Simulation summary

1. Ca4Pb3Te2I10 (P-3m1): r2SCAN+rVV10 valence-band-edge weight projected onto lead s orbitals 19 %
2. triclinic Pb(AsF6)F (#2): r2SCAN+rVV10 valence-band-edge weight projected onto lead s orbitals 32 %
3. rhombohedral PbGeF6 (#166): DFT-PBE valence-band-edge weight projected onto lead s orbitals 6 %
4. PbF2 (Fm-3m): r2SCAN+rVV10 valence-band-edge weight projected onto lead s orbitals 37 %